tetragonal RhTa(001) slab (No. 129), 11.9 Å thick film; HSE; calculated band gap: 0.00 eV; vs observed: bulk RhTa (phase not stated): band gap 0 eV (a metal, no gap)
orthorhombic Ag2STe(100) slab (No. 36), 6.7 Å thick film; r²SCAN; calculated band gap: 0.89 eV
NaO (P63/mmc); TASK; calculated band gap: 3.73 eV
tetragonal SZr (No. 109); optB88-vdW (remark: doubtful: the gap is so narrow that the bands may be crossed or inverted); calculated band gap: 0.07 eV; vs observed: SZr (NaCl type, Fm-3m): band gap 0 eV (a metal, no gap)
rhombohedral Ni2PtSn4 (No. 166); HISS; calculated band gap: 0.00 eV
CoNi (Pnma), (001) surface, 9.9 Å film; HSE03; calculated band gap: 0.00 eV
β-GeN2Sr2; HSE; calculated band gap: 0.00 eV
hexagonal Ge2Pd6S (No. 189); HSE; calculated band gap: 0.00 eV
Ta4Mo5 (I4/mmm), (110) surface, 20.3 Å film; rev-vdW-DF2; calculated band gap: 0.00 eV
monoclinic CaGe2O7Zr (No. 5); DD-RSH-CAM; calculated band gap: 7.67 eV
monoclinic Pd8SeTe (No. 5); optPBE-vdW; calculated band gap: 0.00 eV
orthorhombic CoSiV (No. 62); HSE; calculated band gap: 0.00 eV
trigonal BeSe3Zn2 (No. 156); PBEsol+U; calculated band gap: 1.93 eV
monoclinic InO4Ru(001) slab (No. 13), 7.8 Å thick film; HSEsol (remark: not the ground state); calculated band gap: 1.67 eV
orthorhombic PtU(001) slab (No. 63), 7.9 Å thick film; r²SCAN; calculated band gap: 0.00 eV; vs observed: bulk PtU (phase not stated): band gap 0 eV (a metal, no gap)
rhombohedral InNbO3 (No. 148), nanosheet, number of layers: 1; mBEEF; calculated band gap: 2.60 eV